Simulation summary

Task: estimate the transition-state theory on ωB97M-V//PBE0-D3(BJ) result for the gas-phase reaction Si(tBu)4 → SiH(tBu)3 + Me2C=CH2 (remark: not checked against measurements).
Answer: log10[k∞(200 °C)/s⁻¹] -27.7, log10[k∞(300 °C)/s⁻¹] -20.3 and log10[k∞(400 °C)/s⁻¹] -15.1

Q: What does transition-state theory on PBE0-D3(BJ) give for the gas-phase reaction Nb(OEt)5 → NbH(OEt)4 + MeCHO (remark: not checked against measurements; the saddle lies below the separated products)?
A: The log10[k∞(200 °C)/s⁻¹] is -6.0, the log10[k∞(300 °C)/s⁻¹] is -2.6 and the log10[k∞(400 °C)/s⁻¹] is -0.2.

Q: What does transition-state theory on CCSD(T)//PBE0-D3(BJ) give for the gas-phase reaction GaMe2(iPr) → GaHMe2 + propene (remark: not checked against measurements)?
A: The log10[k∞(200 °C)/s⁻¹] is -4.1, the log10[k∞(300 °C)/s⁻¹] is -1.2 and the log10[k∞(400 °C)/s⁻¹] is 0.9.

Q: What does transition-state theory on ωB97M(2)//PBE0-D3(BJ) give for the gas-phase reaction Zr(NiPr2)4 → Zr(NHiPr)(NiPr2)3 + propene (remark: not checked against measurements)?
A: The log10[k∞(200 °C)/s⁻¹] is -17.4, the log10[k∞(300 °C)/s⁻¹] is -12.0 and the log10[k∞(400 °C)/s⁻¹] is -8.3.

Q: What does transition-state theory on ωB97M-V//PBE0-D3(BJ) give for the gas-phase reaction Si(NEt2)4 → Si(NHEt)(NEt2)3 + C2H4 (remark: not checked against measurements)?
A: The log10[k∞(200 °C)/s⁻¹] is -18.2, the log10[k∞(300 °C)/s⁻¹] is -12.6 and the log10[k∞(400 °C)/s⁻¹] is -8.6.

Q: What does transition-state theory on ωB97M-V//PBE0-D3(BJ) give for the gas-phase reaction As(nPr)3 → AsH(nPr)2 + propene (remark: not checked against measurements)?
A: The log10[k∞(200 °C)/s⁻¹] is -17.2, the log10[k∞(300 °C)/s⁻¹] is -11.7 and the log10[k∞(400 °C)/s⁻¹] is -7.9.

Task: estimate the transition-state theory on PBE0-D3(BJ) result for the gas-phase reaction P(OiPr)3 → PH(OiPr)2 + Me2CO (remark: not checked against measurements).
Answer: log10[k∞(200 °C)/s⁻¹] -13.9, log10[k∞(300 °C)/s⁻¹] -9.1 and log10[k∞(400 °C)/s⁻¹] -5.8

Q: What does transition-state theory on r2SCAN-D4//PBE0-D3(BJ) give for the gas-phase reaction GeMe3(OEt) → GeHMe3 + MeCHO (remark: not checked against measurements)?
A: The log10[k∞(200 °C)/s⁻¹] is -13.7, the log10[k∞(300 °C)/s⁻¹] is -9.0 and the log10[k∞(400 °C)/s⁻¹] is -5.6.

Task: estimate the transition-state theory on PBE0-D3(BJ) result for the gas-phase reaction Hf(NMe2)3(OMe) → HfH(NMe2)3 + HCHO (remark: not checked against measurements; the saddle lies below the separated products).
Answer: log10[k∞(200 °C)/s⁻¹] -14.8, log10[k∞(300 °C)/s⁻¹] -9.9 and log10[k∞(400 °C)/s⁻¹] -6.4

Task: estimate the transition-state theory on ωB97M(2)//PBE0-D3(BJ) result for the gas-phase reaction AlEt2Cl → AlHEtCl + C2H4 (remark: not checked against measurements).
Answer: log10[k∞(200 °C)/s⁻¹] -3.5, log10[k∞(300 °C)/s⁻¹] -0.6 and log10[k∞(400 °C)/s⁻¹] 1.4

Task: estimate the transition-state theory on CCSD(T)//PBE0-D3(BJ) result for the gas-phase reaction InH2(iPr) → InH3 + propene (remark: not checked against measurements).
Answer: log10[k∞(200 °C)/s⁻¹] -3.6, log10[k∞(300 °C)/s⁻¹] -0.7 and log10[k∞(400 °C)/s⁻¹] 1.4

Q: What does transition-state theory on r2SCAN-D4//PBE0-D3(BJ) give for the gas-phase reaction Ti(nPr)(OMe)3 → TiH(OMe)3 + propene (remark: not checked against measurements)?
A: The log10[k∞(200 °C)/s⁻¹] is -2.9, the log10[k∞(300 °C)/s⁻¹] is -0.1 and the log10[k∞(400 °C)/s⁻¹] is 1.8.

Q: What does transition-state theory on CCSD(T)//PBE0-D3(BJ) give for the gas-phase reaction BiH2(NMe2) → BiH + HNMe2 (remark: not checked against measurements; the products need a change of spin)?
A: The log10[k∞(200 °C)/s⁻¹] is -1.6, the log10[k∞(300 °C)/s⁻¹] is 1.0 and the log10[k∞(400 °C)/s⁻¹] is 2.8.

Q: What does transition-state theory on r2SCAN-D4//PBE0-D3(BJ) give for the gas-phase reaction SnH3(tBu) → SnH4 + Me2C=CH2 (remark: not checked against measurements)?
A: The log10[k∞(200 °C)/s⁻¹] is -22.0, the log10[k∞(300 °C)/s⁻¹] is -15.8 and the log10[k∞(400 °C)/s⁻¹] is -11.4.

Task: estimate the transition-state theory on CCSD(T)//PBE0-D3(BJ) result for the gas-phase reaction Sn(nPr)Cl3 → SnHCl3 + propene (remark: not checked against measurements).
Answer: log10[k∞(200 °C)/s⁻¹] -19.8, log10[k∞(300 °C)/s⁻¹] -14.0 and log10[k∞(400 °C)/s⁻¹] -9.9

Q: What does transition-state theory on PBE0-D3(BJ) give for the gas-phase reaction GaMe2(OEt) → GaHMe2 + MeCHO (remark: not checked against measurements; the saddle lies below the separated products)?
A: The log10[k∞(200 °C)/s⁻¹] is -1.2, the log10[k∞(300 °C)/s⁻¹] is 1.3 and the log10[k∞(400 °C)/s⁻¹] is 3.2.

Q: What does transition-state theory on PBE0-D3(BJ) give for the gas-phase reaction SnMe3(NEtMe) → SnMe3(NHMe) + C2H4 (remark: not checked against measurements)?
A: The log10[k∞(200 °C)/s⁻¹] is -13.4, the log10[k∞(300 °C)/s⁻¹] is -8.7 and the log10[k∞(400 °C)/s⁻¹] is -5.4.

Task: estimate the transition-state theory on r2SCAN-D4//PBE0-D3(BJ) result for the gas-phase reaction GaCl2(O2CH) → GaHCl2 + CO2 (remark: not checked against measurements).
Answer: log10[k∞(200 °C)/s⁻¹] -2.5, log10[k∞(300 °C)/s⁻¹] 0.4 and log10[k∞(400 °C)/s⁻¹] 2.3

Task: estimate the transition-state theory on PBE0-D3(BJ) result for the gas-phase reaction Cd(NMe2)2 → CdH(NMe2) + MeN=CH2 (remark: not checked against measurements).
Answer: log10[k∞(200 °C)/s⁻¹] -6.0, log10[k∞(300 °C)/s⁻¹] -2.6 and log10[k∞(400 °C)/s⁻¹] -0.2

Task: estimate the transition-state theory on ωB97M-V result for the gas-phase reaction Ag(OEt) → Ag(OH) + C2H4 (remark: not checked against measurements; the program warned about an electronic state).
Answer: log10[k∞(200 °C)/s⁻¹] -10.6, log10[k∞(300 °C)/s⁻¹] -6.4 and log10[k∞(400 °C)/s⁻¹] -3.5

Task: estimate the transition-state theory on ωB97M(2)//PBE0-D3(BJ) result for the gas-phase reaction Zn(tBu)Cl → ZnHCl + Me2C=CH2 (remark: not checked against measurements).
Answer: log10[k∞(200 °C)/s⁻¹] -11.2, log10[k∞(300 °C)/s⁻¹] -6.8 and log10[k∞(400 °C)/s⁻¹] -3.7

Q: What does transition-state theory on r2SCAN-D4//PBE0-D3(BJ) give for the gas-phase reaction BiH2Ph → BiH + C6H6 (remark: not checked against measurements; the products need a change of spin)?
A: The log10[k∞(200 °C)/s⁻¹] is 1.0, the log10[k∞(300 °C)/s⁻¹] is 3.1 and the log10[k∞(400 °C)/s⁻¹] is 4.6.

Task: estimate the transition-state theory on ωB97M(2)//PBE0-D3(BJ) result for the gas-phase reaction Al(OiPr)3 → AlH(OiPr)2 + Me2CO (remark: not checked against measurements; the saddle lies below the separated products).
Answer: log10[k∞(200 °C)/s⁻¹] -2.2, log10[k∞(300 °C)/s⁻¹] 0.7 and log10[k∞(400 °C)/s⁻¹] 2.8

Task: estimate the transition-state theory on CCSD(T)//PBE0-D3(BJ) result for the gas-phase reaction ZrCl3(NMe2) → ZrHCl3 + MeN=CH2 (remark: not checked against measurements; the saddle lies below the separated products).
Answer: log10[k∞(200 °C)/s⁻¹] -7.7, log10[k∞(300 °C)/s⁻¹] -4.0 and log10[k∞(400 °C)/s⁻¹] -1.4